DFT results

Crystal & Symmetry & Functional & avg. NN distance at the Ni site (12 neighbors) [angstrom] \\
\hline
intermetallic Ni$_{5}$In & C2/m & DFT (PBEsol) & 2.551 \\
Ni4NbWAl6 & C2/m & r2SCAN meta-GGA & 2.647 \\